{"compound": "ZrNbGa", "space_group": "I4/mmm", "system": "+3% uniaxial strain along [110]", "method": "WC", "density of states within about 0.2 eV of the Fermi energy [states/eV per atom]": 0.874}